Ge₃NiPt₅(010) surface (No. 38), 11.5 Å film | WC | workfunction 4.99 eV
VSn2 (P6222), (0001) surface, 7.3 Å film | PBEsol | calculated electronic band gap 0.00 eV
Ba₂FeTaO₆ (barium iron tantalate) (No. 123), neutral interstitial Ba, 30-atom cell | HSEsol (remark: not the ground state) | total spin magnetic moment of the cell 13.67 μB | maximum site-projected spin moment 4.000 μB
Ac₂As₃Li₆P (No. 8) | HSE06 | atomic volume 20.0 Å³ per atom
Rh₅Sn (No. 65) | PBEsol | atomic volume 14.4 Å³ per atom
Ga₂In₃N₈Sc₃ (No. 6), Al-on-In substitution (site 3 of 3), 1 in 6 | r2SCAN | unit-cell edge length a 5.880 Å | b-axis length 3.418 Å | lattice constant c 10.92 Å | average distance from the dopant site to its 4 nearest neighbors 1.931 Å | change in average atomic volume -2.543 %
C₃Ti₂Zr (No. 139), Si-on-C substitution (next to 2 Ti and 4 Zr), 1 in 15 | r2SCAN | energy of substitution 3.82 eV
Sr4CaTe5 (I4/mmm), (110) surface, 13.1 Å film | HSE06 | calculated E_g^dir 2.605 eV
LiSbS (P21/m), (100) surface, 8.8 Å film | r²SCAN+D4 | electron affinity 3.95 eV
Al₃Cu₂Hf₂NiSc (No. 38), neutral antisite Al on the Ni sublattice, 36-atom cell, from the pure elements | PBEsol | formation enthalpy 1.51 eV
Heusler CuNi₂Sb, neutral Ni vacancy, 32-atom cell, from the pure elements | MACE-MPA-0 (machine-learned potential) | formation enthalpy -0.05 eV
Sc6AsS5 (C2/m), (010) surface, 5.5 Å film | HSE06 (remark: doubtful: it includes the strain energy of another functional's geometry) | E_surf 1.04 J m⁻²
orthorhombic ruthenium diboride, P-on-B substitution, 1 in 16 | r2SCAN | energy of substitution 1.51 eV
I₅InPb₂ (No. 69), neutral Pb vacancy, 32-atom cell | r2SCAN | average displacement of first-nearest-neighbor atoms away from the defect site -0.006 Å | largest displacement of a host atom 0.836 Å
EuGe₃Ni(100) surface (No. 107), 8.6 Å film | r2SCAN | workfunction 4.05 eV
C₅Hf₂NbTi₂ (No. 166), Ag-on-Ti substitution, 1 in 8 | HSE06 | DOS within ~0.4 eV of E_F 0.232 states/eV per atom